We ran r2SCAN+rVV10 on rock-salt LaSb in Fm-3m and found that its net magnetization is 0.00 μ_B/atom.
We ran r2SCAN+rVV10 on copper aluminum tin oxide (CuAlSn2O6) in #7 and found that its net magnetization is 0.01 μ_B/atom.
When GeV2Se5 in #2 is calculated with r2SCAN+rVV10, the net magnetization is 0.50 μ_B/atom.
We ran r2SCAN+rVV10 on nickel molybdenum telluride (NiMo3Te3) in #12 and found that its net magnetization is 0.00 μ_B/atom.
We ran r2SCAN on Ta2WNi9 intermetallic in #139 and found that its net magnetization is 0.00 μ_B/atom.
When NbMnBe2 in R-3m is calculated with r2SCAN, the net magnetization is 0.00 μ_B/atom.
We ran r2SCAN+rVV10 on Bi2GeSe4 in R-3m and found that its net magnetization is 0.00 μ_B/atom.
We ran r2SCAN on Li3Sc4Cr3O6(CO3)6 in #2 (remark: the magnetic order is undecided) and found that its net magnetization is 0.00 μ_B/atom.